At the r2SCAN level, a substitutional Cu impurity in Ge (at the measured lattice, charge -3) (remark: such values missed their lab check; one k-point can split like atoms by about 0.3 eV) shows a Ge 2p BE(defective) − BE(pristine), initial state only, 3-atom mean for the lower-valued of 2 kinds of site at 2.3 Å from the defect centre of -1.37 eV, an initial-state ΔE$_{B}$(Ge 2p) w.r.t. perfect crystal (one atom at r = 2.3 Å from defect center, higher-valued of 2 site types at this r) of -1.30 eV, an average change in germanium 2p binding energy from its perfect-crystal value for 3 atoms 3.9 Å from the defect center (initial-state approximation) of -0.71 eV and an average change in germanium 2p binding energy from its perfect-crystal value for 9 atoms 4.0 Å from the defect center (initial-state approximation) of -0.72 eV.

According to r2SCAN, B on Ge's site next to interstitial H in zinc-blende SiGe (F-43m) (an ordered alloy, charge 0) (remark: such values missed their lab check; one k-point can split like atoms by about 0.3 eV) has an average change in germanium 2p binding energy from its perfect-crystal value for 3 atoms 3.7 Å from the defect center (initial-state approximation) of 0.11 eV, an average change in germanium 2p binding energy from its perfect-crystal value for 4 atoms 3.8 Å from the defect center (initial-state approximation) of 0.01 eV and an average change in germanium 2p binding energy from its perfect-crystal value for 3 atoms 4.2 Å from the defect center (initial-state approximation) of -0.06 eV.

According to r2SCAN, an oxygen–germanium divacancy (V$_\text{O}$–V$_\text{Ge}$) in rutile GeO$_{2}$ (P4$_{2}$/mnm) (charge -2) (remark: such values missed their lab check) has an initial-state shift in Ge 2p core-electron binding energy (ΔCEBE) from its perfect-crystal value, for a single atom 3.8 Å from the defect center of -0.92 eV and an initial-state shift in Ge 2p core-electron binding energy (ΔCEBE) from its perfect-crystal value, for a single atom 4.2 Å from the defect center of -0.97 eV.